Compound & Space group & Method & Mixing enthalpy with respect to Cmc21 InGaTe3 and Cmc21 InGaS3 [meV atom⁻¹] \\
\hline
InGaTeS2 & Cmc21 & PBEsol+D3(BJ) & 1.345 \\